First-principles data

[r²SCAN+rVV10] monoclinic K2Hg2CdSe4 [C2/m]: mean atoms-in-molecules (AIM) charge on K = 0.82 e, mean atoms-in-molecules (AIM) charge on Hg = 0.35 e, mean atoms-in-molecules (AIM) charge on Cd = 0.86 e, mean atoms-in-molecules (AIM) charge on Se = -0.80 e